Computed values

With HISS+SOC, we obtain for the (100) surface of Ca2CdAsBi (Cmc21) (4.5 Å film) a calculated smallest valence-to-conduction band gap at the same k-point of 0.610 eV.
Calculations on the K2YO6I (1 1 0) surface (Fm-3m) (d_slab = 8.7 Å) with GGA-PBEsol yield an EA of 4.17 eV.
Calculations on ordered HfTa0.5Nb1.5C3 (P-3m1) with HSE yield a density of states N(E) averaged over approximately E_F ± 0.4 eV of 0.269 states/eV per atom.
With r²SCAN, we obtain for Au3Ag12In (P4/mmm) a density of states N(E) averaged over approximately E_F ± 0.4 eV of 0.266 states/eV per atom.
With rigid-ion Morse (force field), we obtain for the ordered Mg0.5Zn0.5SiO3 (0 0 1) surface (C2/c) (d_slab = 9.9 Å) a surface energy σ of 1.62 J m⁻².
Calculations on a neutral Se vacancy (site 3 of 3) in a sheet of In2Ga2Se3Te (32-atom cell) with GGA-PBEsol (remark: doubtful) yield an ionization potential of 5.54 eV.
With HISS, we obtain for the BaNi3 (11-20) surface (R-3m) (d_slab = 10.2 Å) (remark: doubtful: the cells may be in different spin or electronic states, so their differences needn't come from the stated change) a workfunction of 2.57 eV.
With GGA-PBEsol, we obtain for Ti5Rh4Pd (P4/mmm) a formation energy of -0.71 eV atom⁻¹.
Calculations on the (010) surface of Ca2Cu2Ga (C2/c) (11.1 Å film) with HSE12s (remark: doubtful: it includes the strain energy of another functional's geometry) yield a surface energy σ of 0.84 J m⁻².
With HISS, we obtain for the (100) surface of Cs3VO2S2 (Imm2) (9.8 Å film) a calculated E_g of 3.37 eV.
With r2SCAN-L, we obtain for the neutral Pt vacancy (next to 5 Pt, 4 Sc and 3 Si) in Sc3Pt7Si4 (P-1) (28-site supercell) a density of states N(E) averaged over approximately E_F ± 0.4 eV of 0.473 states/eV per atom.
Calculations on the V5Al3 (1 0 0) surface (I4/mmm) (d_slab = 9.1 Å) with HISS yield a workfunction of 4.36 eV.